Computed values

We ran r2SCAN+rVV10 on rhombohedral La2TeI2 (space group R-3m) and found that its majority-minus-minority spin polarisation of the current is 0.00 %, its Fermi velocity (RMS average) is 4.55 10⁵ m/s, its lowest plasma frequency ωp along any direction is 0.22 eV, its ρλ figure of merit is 33.6 10⁻¹⁶ Ω m², its resistivity–mean free path product along the most favorable axis is 22.4 10⁻¹⁶ Ω m² and its largest principal plasma frequency is 3.28 eV.
We ran r²SCAN on tetragonal Ga8Cu2Sr (space group I4/mmm) and found that its majority-minus-minority spin polarisation of the current is 0.00 %, its lowest plasma frequency ωp along any direction is 4.18 eV, its largest principal plasma frequency is 6.32 eV, its ρλ figure of merit is 14.0 10⁻¹⁶ Ω m², its resistivity–mean free path product along the most favorable axis is 11.9 10⁻¹⁶ Ω m² and its highest ρλ among the transport axes is 21.8 10⁻¹⁶ Ω m².
When orthorhombic AuGe (space group Cmmm) is calculated with r²SCAN, the majority-minus-minority spin polarisation of the current is 0.00 %, the lowest plasma frequency ωp along any direction is 0.88 eV, the largest principal plasma frequency is 4.50 eV, the ρλ figure of merit is 35.0 10⁻¹⁶ Ω m², the resistivity–mean free path product along the most favorable axis is 19.9 10⁻¹⁶ Ω m² and the highest ρλ among the transport axes is 346.5 10⁻¹⁶ Ω m².
We ran r²SCAN on monoclinic Sc3SeS3 (space group Cc) and found that its majority-minus-minority spin polarisation of the current is 0.00 %, its lowest plasma frequency ωp along any direction is 2.66 eV, its largest principal plasma frequency is 3.32 eV, its ρλ figure of merit is 25.2 10⁻¹⁶ Ω m², its resistivity–mean free path product along the most favorable axis is 21.7 10⁻¹⁶ Ω m² and its highest ρλ among the transport axes is 32.2 10⁻¹⁶ Ω m².
We ran r2SCAN+rVV10 on rhombohedral MoLiO3 (space group R3c) and found that its majority-minus-minority spin polarisation of the current is 0.00 %, its Fermi velocity (RMS average) is 5.33 10⁵ m/s, its lowest plasma frequency ωp along any direction is 4.38 eV, its ρλ figure of merit is 12.6 10⁻¹⁶ Ω m², its resistivity–mean free path product along the most favorable axis is 11.0 10⁻¹⁶ Ω m² and its highest ρλ among the transport axes is 13.6 10⁻¹⁶ Ω m².
When LiCa2N8 (space group P4/mmm) is calculated with r²SCAN, the majority-minus-minority spin polarisation of the current is 0.00 %, the lowest plasma frequency ωp along any direction is 2.14 eV, the largest principal plasma frequency is 4.49 eV, the ρλ figure of merit is 13.7 10⁻¹⁶ Ω m², the resistivity–mean free path product along the most favorable axis is 10.5 10⁻¹⁶ Ω m² and the highest ρλ among the transport axes is 36.7 10⁻¹⁶ Ω m².
When tetragonal RuMg (space group P4/mmm) is calculated with r²SCAN, the majority-minus-minority spin polarisation of the current is 0.00 %, the lowest plasma frequency ωp along any direction is 4.43 eV, the largest principal plasma frequency is 6.55 eV, the ρλ figure of merit is 9.4 10⁻¹⁶ Ω m², the resistivity–mean free path product along the most favorable axis is 7.9 10⁻¹⁶ Ω m² and the highest ρλ among the transport axes is 15.6 10⁻¹⁶ Ω m².
We ran r²SCAN on tetragonal Ga3Ir2 (space group P-4c2) and found that its majority-minus-minority spin polarisation of the current is 0.00 %, its lowest plasma frequency ωp along any direction is 2.83 eV, its largest principal plasma frequency is 3.41 eV, its ρλ figure of merit is 20.1 10⁻¹⁶ Ω m², its resistivity–mean free path product along the most favorable axis is 16.3 10⁻¹⁶ Ω m² and its highest ρλ among the transport axes is 22.7 10⁻¹⁶ Ω m².
When Bi2O3F (space group Amm2) is calculated with r2SCAN+rVV10, the majority-minus-minority spin polarisation of the current is 0.00 %, the Fermi velocity (RMS average) is 3.83 10⁵ m/s, the lowest plasma frequency ωp along any direction is 2.18 eV, the ρλ figure of merit is 33.7 10⁻¹⁶ Ω m², the resistivity–mean free path product along the most favorable axis is 28.9 10⁻¹⁶ Ω m² and the highest ρλ among the transport axes is 43.0 10⁻¹⁶ Ω m².
When rhombohedral SnGa4 (space group R-3m) is calculated with r2SCAN+rVV10, the majority-minus-minority spin polarisation of the current is 0.00 %, the Fermi velocity (RMS average) is 14.52 10⁵ m/s, the lowest plasma frequency ωp along any direction is 8.80 eV, the ρλ figure of merit is 7.1 10⁻¹⁶ Ω m², the resistivity–mean free path product along the most favorable axis is 6.3 10⁻¹⁶ Ω m² and the highest ρλ among the transport axes is 9.3 10⁻¹⁶ Ω m².
We ran r2SCAN+rVV10 on tetragonal In2ZnMg (space group P4/mmm) and found that its majority-minus-minority spin polarisation of the current is 0.00 %, its Fermi velocity (RMS average) is 15.56 10⁵ m/s, its lowest plasma frequency ωp along any direction is 9.57 eV, its ρλ figure of merit is 7.8 10⁻¹⁶ Ω m², its resistivity–mean free path product along the most favorable axis is 7.5 10⁻¹⁶ Ω m² and its highest ρλ among the transport axes is 8.5 10⁻¹⁶ Ω m².
When PaRhGe (space group Pnma) is calculated with r²SCAN, the majority-minus-minority spin polarisation of the current is 0.00 %, the lowest plasma frequency ωp along any direction is 0.56 eV, the largest principal plasma frequency is 0.78 eV, the ρλ figure of merit is 216.6 10⁻¹⁶ Ω m², the resistivity–mean free path product along the most favorable axis is 167.3 10⁻¹⁶ Ω m² and the highest ρλ among the transport axes is 284.5 10⁻¹⁶ Ω m².
When cubic SnInPd2 (space group Fm-3m) is calculated with r²SCAN, the majority-minus-minority spin polarisation of the current is 0.00 %, the lowest plasma frequency ωp along any direction is 6.52 eV, the largest principal plasma frequency is 6.52 eV, the ρλ figure of merit is 12.0 10⁻¹⁶ Ω m², the resistivity–mean free path product along the most favorable axis is 12.0 10⁻¹⁶ Ω m² and the highest ρλ among the transport axes is 12.0 10⁻¹⁶ Ω m².
We ran r²SCAN on orthorhombic IrRe (space group Pmma) and found that its majority-minus-minority spin polarisation of the current is 0.00 %, its lowest plasma frequency ωp along any direction is 4.58 eV, its largest principal plasma frequency is 6.73 eV, its ρλ figure of merit is 9.6 10⁻¹⁶ Ω m², its resistivity–mean free path product along the most favorable axis is 8.0 10⁻¹⁶ Ω m² and its highest ρλ among the transport axes is 16.3 10⁻¹⁶ Ω m².
We ran r²SCAN on rhombohedral Al3Zn5Ag3 (space group R3m) and found that its majority-minus-minority spin polarisation of the current is 0.00 %, its lowest plasma frequency ωp along any direction is 5.52 eV, its largest principal plasma frequency is 5.89 eV, its ρλ figure of merit is 14.4 10⁻¹⁶ Ω m², its resistivity–mean free path product along the most favorable axis is 13.3 10⁻¹⁶ Ω m² and its highest ρλ among the transport axes is 17.4 10⁻¹⁶ Ω m².
When tetragonal ZnCdHg (space group I4mm) is calculated with r2SCAN+rVV10, the majority-minus-minority spin polarisation of the current is 0.00 %, the Fermi velocity (RMS average) is 13.33 10⁵ m/s, the lowest plasma frequency ωp along any direction is 7.32 eV, the ρλ figure of merit is 11.0 10⁻¹⁶ Ω m², the resistivity–mean free path product along the most favorable axis is 10.5 10⁻¹⁶ Ω m² and the highest ρλ among the transport axes is 12.1 10⁻¹⁶ Ω m².
We ran r2SCAN+rVV10 on YZr3S6 (space group C2/m) and found that its majority-minus-minority spin polarisation of the current is 0.00 %, its Fermi velocity (RMS average) is 5.37 10⁵ m/s, its lowest plasma frequency ωp along any direction is 2.43 eV, its ρλ figure of merit is 17.2 10⁻¹⁶ Ω m², its resistivity–mean free path product along the most favorable axis is 12.7 10⁻¹⁶ Ω m² and its highest ρλ among the transport axes is 43.3 10⁻¹⁶ Ω m².
When hexagonal Ni10Sm4As7 (space group P-6) is calculated with r2SCAN+rVV10, the majority-minus-minority spin polarisation of the current is 0.00 % and the ratio of the largest to the intermediate principal plasma frequency is 2.2.
When tetragonal Au2Cu3 (space group I4/mmm) is calculated with r2SCAN+rVV10, the majority-minus-minority spin polarisation of the current is 0.00 %, the Fermi velocity (RMS average) is 11.23 10⁵ m/s, the lowest plasma frequency ωp along any direction is 8.09 eV, the ρλ figure of merit is 8.4 10⁻¹⁶ Ω m², the resistivity–mean free path product along the most favorable axis is 8.3 10⁻¹⁶ Ω m² and the highest ρλ among the transport axes is 8.6 10⁻¹⁶ Ω m².
When hexagonal Pd3BiTe2 (space group P63/mmc) is calculated with r2SCAN+rVV10, the majority-minus-minority spin polarisation of the current is 0.00 %, the Fermi velocity (RMS average) is 7.30 10⁵ m/s, the lowest plasma frequency ωp along any direction is 5.02 eV, the ρλ figure of merit is 14.9 10⁻¹⁶ Ω m², the resistivity–mean free path product along the most favorable axis is 14.8 10⁻¹⁶ Ω m² and the highest ρλ among the transport axes is 14.9 10⁻¹⁶ Ω m².
When tetragonal Sc5CN4 (space group I4/m) is calculated with r²SCAN, the majority-minus-minority spin polarisation of the current is 0.00 %, the lowest plasma frequency ωp along any direction is 2.71 eV, the largest principal plasma frequency is 4.32 eV, the ρλ figure of merit is 20.1 10⁻¹⁶ Ω m², the resistivity–mean free path product along the most favorable axis is 11.6 10⁻¹⁶ Ω m² and the highest ρλ among the transport axes is 31.9 10⁻¹⁶ Ω m².
When cubic NbSc (space group Pm-3m) is calculated with r²SCAN, the majority-minus-minority spin polarisation of the current is 0.00 %, the lowest plasma frequency ωp along any direction is 5.14 eV, the largest principal plasma frequency is 5.14 eV, the ρλ figure of merit is 9.2 10⁻¹⁶ Ω m², the resistivity–mean free path product along the most favorable axis is 9.2 10⁻¹⁶ Ω m² and the highest ρλ among the transport axes is 9.2 10⁻¹⁶ Ω m².
We ran r²SCAN on tetragonal ZnTa5Ge2 (space group I4/mcm) and found that its majority-minus-minority spin polarisation of the current is 0.00 %, its lowest plasma frequency ωp along any direction is 2.84 eV, its largest principal plasma frequency is 3.30 eV, its ρλ figure of merit is 21.0 10⁻¹⁶ Ω m², its resistivity–mean free path product along the most favorable axis is 19.5 10⁻¹⁶ Ω m² and its highest ρλ among the transport axes is 24.5 10⁻¹⁶ Ω m².
We ran r2SCAN+rVV10 on monoclinic Ga2Au4Na (space group P21/c) and found that its majority-minus-minority spin polarisation of the current is 0.00 %, its Fermi velocity (RMS average) is 6.96 10⁵ m/s, its lowest plasma frequency ωp along any direction is 3.30 eV, its ρλ figure of merit is 25.4 10⁻¹⁶ Ω m², its resistivity–mean free path product along the most favorable axis is 21.5 10⁻¹⁶ Ω m² and its highest ρλ among the transport axes is 32.9 10⁻¹⁶ Ω m².